Crystal	System	Functional	Remark	Area-normalised count of contacts from film hafnium to electrode ruthenium [per nm²]	Shortest contact distance between film Hf and electrode Ru atoms [angstrom]	Mean interfacial bond length between film Hf and electrode Ru [angstrom]
polar Pca2_1 Hf0.5Zr0.5O2(111) slab between the (0001) faces of two ruthenium electrodes shorted together	6 cation planes thick, ordered alloy, hcp Ru strained to fit the film, abrupt single-domain model, polarization counted from cubic fluorite, with 1 O added for each outermost cation at its top interface, polarized away from the top interface, at the interface that the polarization points toward	r²SCAN+rVV10	not checked against measurements	13.3	3.03	3.33